Calculated properties

formula; space group; functional; calculated bandgap energy [eV]
irarsite (IrAsS); P213; MN15; 4.2